{"compound": "Si on Ga's site with added H near the interface of Al2O3 on cation-terminated In0.5Ga0.5As(001)", "system": "3.7 Å into the In0.5Ga0.5As from interface 1, the upper cation-terminated (001) face of In0.5Ga0.5As against Al2O3", "method": "HSE06", "remark": "one site in one model; the passivant doesn't stay bonded at the defect; includes a wider rearrangement of the stack; this method missed its lab check", "thermodynamic charge transition level ε(+2/0) referenced to the In0.5Ga0.5As valence band maximum [eV]": 0.44}
{"compound": "bare (110) face of W", "system": "one impact of a neutral 25 eV Ne atom, incident along the normal, on a line that passes 0.87 Å from W at the top and 0.84 Å from W 2.1 Å below the top, slab at 0 K, depths below the host's highest atom, negative above it", "method": "r2SCAN molecular dynamics", "remark": "one trajectory, not a mean", "projectile kinetic energy Ek at time 25.1 fs [eV]": 12.59, "projectile kinetic energy Ek at time 30.9 fs [eV]": 13.63, "projectile kinetic energy Ek at time 41.6 fs [eV]": 17.60, "projectile kinetic energy Ek at time 51.4 fs [eV]": 18.79, "projectile kinetic energy Ek at time 56.3 fs [eV]": 18.91, "projectile kinetic energy Ek at time 65.9 fs [eV]": 18.92}
{"compound": "rearranged form of bare monoclinic ZrO2(001)", "system": "1.07 nm² cell", "method": "HSE06//r2SCAN+rVV10", "E_VBM − E_vac for the upper half of the slab [eV]": -8.76, "lowest empty level of the top half of the slab, measured from vacuum [eV]": -3.16}
{"compound": "m-HfO2", "system": "(Mg(Hf) + N(O)) complex, charge 0, spin 1/2, on the O site with 3 Hf at a mean 2.08 Å, about C1 symmetry, nucleus: Mg with 6 O at 2.01 to 2.29 Å and 1 N at 2.37 Å, part of the defect, 2.37 Å from the atom with the most spin", "method": "HSE06", "remark": "the isotropic part lacks core polarization", "isotropic hyperfine constant a(²⁵Mg) [MHz]": 3.09, "anisotropic ²⁵Mg hyperfine coupling constant b (A∥ = a + 2b) [MHz]": -0.31}